Computed values

At the a fit to the RPA's screening (on r²SCAN's bands) level, bismuth oxide (Bi2O3) in P64, no. 172 shows an inverse screening length of 1.09 Å⁻¹.
According to a fit to the RPA's screening (on r²SCAN's bands), magnesium sulfide (MgS) in P63/m, no. 176 has an inverse screening length of 1.15 Å⁻¹.
At the a fit to the RPA's screening (on r²SCAN's bands) level, aluminum phosphate (AlPO4) in Cmcm, no. 63 shows an inverse screening length of 1.48 Å⁻¹.
According to a fit to the RPA's screening (on r²SCAN's bands), ordered In0.5Al0.5BO3 in R-3, no. 148 has an inverse screening length of 1.51 Å⁻¹.
At the a fit to the RPA's screening (on r²SCAN's bands) level, NbO(PO4) in P4/n shows an inverse screening length of 1.38 Å⁻¹.
At the a fit to the RPA's screening (on r²SCAN's bands) level, ilmenite sodium antimonate in R-3, no. 148 shows an inverse screening length of 1.38 Å⁻¹.
According to a fit to the RPA's screening (on r²SCAN's bands), MoLaN3 in Pna21, no. 33 has an inverse screening length of 1.44 Å⁻¹.